## tetragonal Ti₄VGe₃ (I4/mcm)
DFT-PBEsol results
near-Fermi-level density of states (DOS, window half-width ≈ 0.4 eV): 0.873 states/eV per atom
G_VRH: 83.89 GPa
Young's modulus E in the Hill approximation: 213.1 GPa
stiffness matrix element C11: 301.4 GPa
stiffness matrix element C12: 107.1 GPa
stiffness matrix element C13: 75.43 GPa

## cubic TiCo (Pm3̄m), substitutional W impurity at the Co site (W_Co), site fraction 1/16
rVV10 results
near-Fermi-level density of states (DOS, window half-width ≈ 0.4 eV): 1.004 states/eV per atom
spin polarisation in the vicinity of the Fermi level: 20.74 %
max. atomic spin moment m_s: 0.858 Bohr magnetons

## Au4Ag (I4/mmm), neutral Au vacancy (next to 12 Au), 25-atom cell
DFT-HSE06 results
near-Fermi-level density of states (DOS, window half-width ≈ 0.4 eV): 0.223 states/eV per atom

## cubic Ti₃NbAl₁₂ (Im3̄m)
DFT-r2SCAN results
near-Fermi-level density of states (DOS, window half-width ≈ 0.4 eV): 0.538 states/eV per atom
alloy formation enthalpy from the Pm3̄m parent compounds TiAl₃ and NbAl₃: 1.054 meV atom⁻¹

## monoclinic Hf₃Ni₂Si₄ (C2/m), substitutional Al impurity at the Si site (Al_Si) (3-fold site), site fraction 1/12
optB88-vdW results
near-Fermi-level density of states (DOS, window half-width ≈ 0.4 eV): 0.394 states/eV per atom

## BaMo6Te8 (R-3), neutral Te vacancy (4-fold site), 30-atom cell
r²SCAN+SOC results
remark: doubtful: the average over energy may be far from the value at the Fermi level itself, and can even change the other way
near-Fermi-level density of states (DOS, window half-width ≈ 0.4 eV): 0.336 states/eV per atom

## Sr4Mg2In6Al7Cd (C2), close pair
OFR2 results
near-Fermi-level density of states (DOS, window half-width ≈ 0.4 eV): 0.281 states/eV per atom

## monoclinic LaAuZn₂Si (C2), substitutional Al impurity at the Si site (Al_Si), site fraction 1/5
DFT-HSE06 results
near-Fermi-level density of states (DOS, window half-width ≈ 0.4 eV): 0.316 states/eV per atom